r2SCAN meta-GGA gives Ba3SrTi2Tc2O12 in Pn-3m a shear modulus of elasticity of 110 GPa and a Young's modulus E of 275 GPa.
r²SCAN+rVV10 gives Rb2PbAc6SnTe6 in Fm-3m a shear modulus of elasticity of 25 GPa and a Young's modulus E of 64 GPa.
r2SCAN meta-GGA predicts that HfTaFe4 in F-43m has a shear modulus of elasticity of 104 GPa and a Young's modulus E of 260 GPa.
r2SCAN meta-GGA gives Sr3BiMnFeTa2O12 in Cc a shear modulus of elasticity of 62 GPa and a Young's modulus E of 159 GPa.
r2SCAN meta-GGA gives Cs3SI in Pnma a shear modulus of elasticity of 3 GPa and a Young's modulus E of 7 GPa.
r²SCAN+U gives Li6Mn4TeF12 in I-43m a shear modulus of elasticity of 11 GPa and a Young's modulus E of 31 GPa.
r²SCAN+rVV10 predicts that alpha-ZrNI in Pmmn has a shear modulus of elasticity of 28 GPa and a Young's modulus E of 69 GPa.
r2SCAN meta-GGA predicts that Zn3Fe2GeS8 in Aem2 has a shear modulus of elasticity of 25 GPa and a Young's modulus E of 63 GPa.